Simulation summary

Q: What does r2SCAN's bands fitted to HSE06's (with spin-orbit coupling) give for titanium oxide (Ti8O13) (R-3) (temperature: 300, bands: hse06, doping: 19)?
A: The band gap (+) or band overlap (−) of the band structure used, in HSE06 with SOC is 0.51 eV.

Q: What does r2SCAN's bands fitted to HSE06's (with spin-orbit coupling) give for rutile GeO2 (P42/mnm) (temperature: 900, bands: hse06, doping: 21)?
A: The band gap (+) or band overlap (−) of the band structure used, in HSE06 with SOC is 3.82 eV.

Q: What does r2SCAN's bands fitted to HSE06's (with spin-orbit coupling) give for rubidium copper selenide (RbCu3Se2) (P-3m1) (temperature: 600, bands: hse06, doping: 19)?
A: The band gap (+) or band overlap (−) of the band structure used, in HSE06 with SOC is 2.60 eV.

Task: estimate the r2SCAN's bands fitted to HSE06's (with spin-orbit coupling) result for Si2TeSe2 (Cc) (temperature: 600, bands: hse06, doping: 19).
Answer: band gap (+) or band overlap (−) of the band structure used, in HSE06 with SOC 1.96 eV

Task: estimate the r2SCAN's bands fitted to HSE06's (with spin-orbit coupling) result for CdAlSbTe (R3m) (temperature: 600, bands: hse06, doping: 19).
Answer: band gap (+) or band overlap (−) of the band structure used, in HSE06 with SOC 1.52 eV

Task: estimate the r2SCAN's bands fitted to HSE06's (with spin-orbit coupling) result for rock-salt LiCl (Fm-3m) (temperature: 900, bands: hse06, doping: 21).
Answer: band gap (+) or band overlap (−) of the band structure used, in HSE06 with SOC 7.74 eV

Task: estimate the r2SCAN's bands fitted to HSE06's (with spin-orbit coupling) result for rubidium antimonide (RbSb) (P2_12_12_1) (temperature: 600, bands: hse06, doping: 19).
Answer: band gap (+) or band overlap (−) of the band structure used, in HSE06 with SOC 1.04 eV

Task: estimate the r2SCAN's bands fitted to HSE06's (with spin-orbit coupling) result for zinc-blende CdS (F-43m) (temperature: 600, bands: hse06, doping: 21).
Answer: band gap (+) or band overlap (−) of the band structure used, in HSE06 with SOC 2.09 eV